GW (G0W0 from PBE) run on trigonal Mg3SeTe2 (space group P3m1), +1% biaxial strain in the (0001) plane, other dimensions held finished: calculated band-gap energy = 3.05 eV
GGA-PBE run on rhombohedral ordered Mg0.6Zn0.4O (space group R-3m) finished: reciprocal of the direction-averaged inverse hole effective mass = 1.190 m_e